1. hexagonal Pd3Ni3GeSi2 in P-6: TPSS calculated band gap 0.00 eV